Calculated properties

With RPBE on r²SCAN+rVV10 geometries, we obtain for a P4mm KNbO$_{3}$(001) slab between two IrO$_{2}$-terminated SrIrO$_{3}$(001) electrodes held at the same potential (17 cation planes thick, ending in KO, cubic perovskite SrIrO3 strained to fit the film, abrupt single-domain model) (remark: not checked against measurements; sensitive to spin; a band edge may be pinned at the Fermi level) an electric field in the film perpendicular to the interfaces (positive in the polarisation direction) of -2.7 MV/cm.
With DFT-HSE06, we obtain for an O vacancy with added 2 H near the interface of monoclinic HfO2(001) on amorphous SiO2 (1.5 Å into the monoclinic HfO2 from interface 1) (remark: one site in one model; this method missed its lab check) a Fermi-contact term A$_{iso}$ for Hf-177, atom of highest spin density, q = -1 of -74.4 MHz.
With r²SCAN+rVV10, we obtain for an M-phase (P21/c) Hf$_{0.5}$Zr$_{0.5}$O$_{2}$ (110) film with 3 layers of metal ions and vacuum on both sides (Hf and Zr in alternate planes, bare) (remark: not checked against measurements; it may have no barrier to the lower form; only metastable) an effective CN in cation plane 1, counted from the surface of higher vacuum energy of 5.3, an effective CN in cation plane 2, counted from the surface of higher vacuum energy of 6.4 and an effective CN in cation plane 3, counted from the surface of higher vacuum energy of 4.5.
Calculations on the gas-phase dissociative electron attachment e⁻ + Fe(allyl)2 → Fe(allyl) + allyl⁻ with r²SCAN-D4//ωB97X-D3(BJ) (remark: not checked against measurements; a ground state's spin is unsure) yield a thermodynamic threshold energy at 0 K of 3.08 eV.
Calculations on a surface O atom (bonded to 3 Al, and to Ti of the adsorbate; 1.8 Å below the adsorbate-free surface's top heavy atom) beside intact adsorbed TiF4 on amorphous Al$_{2}$O$_{3}$ with 7.2 OH groups/nm² (coverage 0.90 per nm²) with PBEsol ΔSCF on r²SCAN+rVV10 geometries (remark: its lab check passed, but had no case like this; one small patch, and a learned potential made the glass; the surface is metastable, as it has a lower form; partly dissociated, with a bond stretched by over 18%; a bond of the surface opens) yield an O 1s core ionization energy (relative to the vacuum level of the surface with no adsorbate, calibrated using one experimental peak) of 535.99 eV and an O 1s chemical shift referenced to the substrate's own O 1s line of -0.05 eV.
Calculations on the reaction Hf-N + NH3 → Hf-NH2 + H-N of one molecule with one Hf-N bond in a-Hf$_{2}$Si$_{2}$O$_{5}$N$_{2}$ (at the bond with the lowest transition state found) with r²SCAN on r²SCAN+rVV10 geometries (remark: barely checked against measurements; a learned potential made the glass; probably about 0.2 eV too low, to judge by coupled cluster on molecules; the search is unsure in glasses with a metal; the attacked bond doesn't fully break; a higher saddle may lie on the way; includes the molecule's move from another atom, where it may react more easily) yield an activation energy E$_{a}$ from the lowest-energy pre-reaction state at the bond of 1.17 eV.
Calculations on HCOOH adsorbed on an amorphous Si$_{2}$N$_{2}$O surface terminated with 1.7 NH$_{2}$, 3.4 OH and 3.4 NH groups per nm² (coverage 0.85 per nm², intact) with RPBE-D3//r²SCAN+rVV10 (remark: not checked against measurements; one small patch, and a learned potential made the glass; the surface is metastable, as it has a lower form) yield an adsorption energy, defined as E(adsorbate/surface) − E(surface) − E(free adsorbate) of -0.84 eV.
With DFT-PBEsol, we obtain for the 180° domain wall on the (100) plane in tetragonal PbTiO$_{3}$ (at -2% biaxial strain across the polar axis) (remark: not checked against measurements) a wall energy of 318.3 mJ/m², a domain-wall motion barrier per unit wall area of 505.1 mJ/m² and a difference in polarization between the domains on either side of the wall of 240.1 μC/cm².
With ωB97M-V//ωB97X-D3(BJ), we obtain for the gas-phase dissociative electron attachment e⁻ + Nb(SH)5 → Nb(SH)4⁻ + SH (remark: not checked against measurements; far from the other functionals; a ground state's spin is unsure) a thermodynamic threshold energy at 0 K of -0.13 eV.
With DFT-r2SCAN, we obtain for a defect pair of an interstitial hydrogen atom and a vacancy on the indium sublattice in GaInO$_{4}$Zn (P2/m, No. 10) (Ga and Zn ordered in rows, charge -2, on the In site with 6 O at 2.15 to 2.21 Å) a net Bader charge of one indium atom located 3.3 Å from the centre of the defect of 1.94 e, a net Bader charge of one indium atom located 3.6 Å from the centre of the defect of 1.93 e, a net Bader charge of one indium atom located 3.7 Å from the centre of the defect of 1.93 e and a net Bader charge of one oxygen atom located 3.7 Å from the centre of the defect of -1.29 e.
Calculations on the reaction O-[C5H13O2Si]* + MoOCl4 → O-MoOCl3* + [C5H13O2Si]Cl at a full inhibitor layer of trimethoxy(propyl)silane (bound by Si(nPr)(OMe)3 + H* → SiC5H13O2* + CH4O; 2.8 per nm²) on amorphous SiO$_{2}$ with 4.1 OH/nm² (1.45 nm² cell, gas at 10 Pa) with transition-state theory on optB88-vdW//r²SCAN+rVV10 (remark: not checked against measurements; one patch of a glass that a learned potential made; the slab has a lower form; with estimated vibrations) yield an Arrhenius activation energy referenced to the adsorbed state at 400 °C of 1.82 eV, a log10[k(400 °C)/s⁻¹] for the adsorbed precursor state reacting of -1.9, a log k$_{b}$ (base 10, backward reaction, s⁻¹) at 400 °C of 3.8, a 400 °C desorption rate constant of the gaseous product, as log10(k/s⁻¹) of 12.5 and a log10 of the reaction probability at 400 °C of -14.6.
Calculations on Mo(NH$_{3}$)(CO)$_{3}$* decomposition to Mo(NH$_{2}$)(CO)$_{3}$* + H* over Mo/N-terminated β-Mo$_{2}$N(001) with harmonic transition-state theory on rev-vdW-DF2 (remark: this method missed its lab check on barriers) yield a log10 k$_{fwd}$ (s⁻¹) at 200 °C of 0.7, a log10 k$_{fwd}$ (s⁻¹) at 300 °C of 2.9, a log10 k$_{fwd}$ (s⁻¹) at 400 °C of 4.5 and a log10 of the reverse rate coefficient in s⁻¹ per surface site at 300 °C, for unit coverages of the reacting species of -1.0.